Calculated properties

| crystal | symmetry | method | refractive index at long wavelengths | electronic permittivity | refractive index at 589 nm | birefringence at long wavelengths | birefringence at 589 nm | onset of direct absorption at 1 per μm [eV] |
|---|---|---|---|---|---|---|---|---|
| K₂TlRuCl₆ (potassium thallium ruthenium chloride) | P1̄ | r2SCAN+rVV10 shifted to the HSE06 gap | 1.92 | 3.69 | 2.04 | 0.064 | 0.088 | 2.13 |